First-principles data

- a-SiO₂ (4.1 OH/nm²), band of the antisymmetric deformation of CH3 bonded to Si (4 modes per cell) at the reacting site after the step O-H* + SiMe3(NC4H8) → O-SiMe2(NC4H8)* + CH4, 1.5 nm² supercell: r2SCAN+rVV10 (remark: not checked against measurements; one small patch, and a learned potential made the glass; the product may have lower forms) I_IR per cell (E ⊥ surface) 8.8 km/mol
- amorphous Ga-Zn-O with Ga:Zn = 5:1, O atom (neighbours Ga at 1.85 Å (which has 4 O), Ga at 1.91 Å (5 O), Ga at 2.00 Å (5 O)), defect-free, melt-quenched sample 4, broadened by 1 eV, energy scale aligned to the experimental peak of ZnO: r2SCAN with a full core hole (remark: not checked against measurements; a learned potential made the glass) absolute height of the 1st of 3 peaks in the oxygen K-edge absorption spectrum 1.26 Mb, O K-edge absorption cross section at the 2nd of 3 peaks 0.81 Mb, O K-edge XANES peak cross-section (peak 3 of 3) 0.70 Mb
- a single Sn adatom on Rh(111): transition-state theory on r2SCAN+rVV10 with PBEsol's prefactor (remark: this method missed its lab check on barriers; the slab's magnetism may be an artefact; only a scale, as the barrier is under 3 kT) adatom hop rate per path along the easy diffusion direction at 250 °C 7.6e+10 s⁻¹, adatom hop rate per path along the easy diffusion direction at 400 °C 1.5e+11 s⁻¹
- MoSi₂ (space group I4/mmm, #139), interstitial magnesium atom (Mgᵢ): PBEsol on r2SCAN geometries (remark: not checked against measurements; may not be converged with the cell's size; it pushes an atom of Si off its site) solution energy of Mg relative to bulk Mg 6.01 eV
- 2H polytype of MoTe₂ (P63/mmc) with antimony replacing 6.25% of the tellurium (1.6×10²¹ dopant atoms per cm³), layered crystal in bulk form, neutral dopant superlattice, r2SCAN+rVV10 cell parameters of the undoped host, SOC excluded: TASK on r2SCAN+rVV10 geometries (remark: not checked against measurements; the band is ill-defined at some k-points; the mass is rough, as the band is strongly mixed) doped-to-undoped band velocity ratio at the Fermi surface, corrected for supercell band folding 0.85
- diffusion of the pair of substitutional Mn and a vacancy on Si sites in bulk fluorite NiSi2: RPBE (remark: not checked against measurements) activation barrier for migration 1.23 eV
- Mo((CH3)3CN)2(N(CH3)2)2 adsorbed on Mo(110) precovered with 2.3 (CH3)3CN per nm², 1.75 nm² surface supercell: optB88-vdW//rev-vdW-DF2 (remark: a rough estimate, and no saddle; the path's top lies elsewhere) energy barrier for the molecule to penetrate the adlayer, relative to the gas phase 0.39 eV
- AlTi₂N (space group P6₃/mmc, #194), lithium on the titanium site (Li_Ti): RPBE on r2SCAN geometries (remark: not checked against measurements) solution energy of Li relative to bulk Li and bulk Ti 1.65 eV
- wurtzite ZnO, Tc on Zn's site, net spin 2 μB at charge +3 and 1 μB at charge +2: r2SCAN + one-dimensional multiphonon theory with HSE06 coupling (remark: the spin is unsure; the repulsion is overstated; such values missed their lab check badly, and real capture can be far faster) σ_p (direct multiphonon, 300 K, q = +2) 1.4e-22 cm²
- amorphous oxide with a metal composition of In:Ga:Zn = 5:1:6, O atom (bonded to 1 In and 3 Zn; 3.08 Å from the defect) at an O vacancy (charge +2; the missing O was bonded to 2 In and 2 Zn; nearest metals Zn at 2.1 Å, In at 2.2 Å, In at 2.3 Å, Zn at 2.4 Å and Zn at 3.2 Å): HSE06 on r2SCAN geometries (remark: such values missed their lab check; a learned potential made the glass; the sign means little, as η is near 1) ¹⁷O C_Q -1.69 MHz
- InAlP2 (P-4m2) with Be on 12.5% of the In sites (1.4×10²¹ cm⁻³), ordered alloy, periodic array of neutral dopants, at the undoped r2SCAN lattice, site symmetry -42m: DFT (r2SCAN) (remark: not checked against measurements) mean nearest-neighbour distance of beryllium 2.267 angstrom, magnitude of the Be off-centring from the lattice site 0.00 angstrom, average distance from the original host atom to its nearest neighbors before substitution 2.538 angstrom
- hexagonal La₂O₃, hafnium-oxygen pair (Hf_La–Oᵢ), charge +2, spin 1/2, about C1 symmetry, nucleus: La with 8 O at 2.34 to 3.14 Å, 4.88 Å from the atom with the most spin: hybrid DFT (HSE06) (remark: the isotropic part lacks core polarization) lanthanum-139 principal hyperfine constant closest to zero 1.42 MHz, middle eigenvalue of the ¹³⁹La hyperfine interaction tensor (ordered by absolute value) 1.62 MHz, ¹³⁹La A-tensor principal component (largest in magnitude) 14.5 MHz